Computed values

Compound & Symmetry & Theory & Average distance from Zn to its 9 nearest neighbors [Å] \\
\hline
Au$_2$Ca$_3$HgSr$_3$Zn & Amm2, No. 38 & DFT-PBEsol & 3.289 \\